Computed values

Compound	Symmetry	Case	Theory	Remark	Formation energy [eV]
tetragonal BaRhAl6	P4/mmm, #123	neutral point defect v(Rh), 32-atom cell, μi = μi(pure element)	DFT (PBEsol)	-	3.22
tetragonal Fe6CoSi	P4/mmm, #123	neutral point defect Fe(Co), 32-atom cell, μi = μi(pure element)	r2SCAN+rVV10	doubtful: it includes the strain energy of another functional's geometry	0.31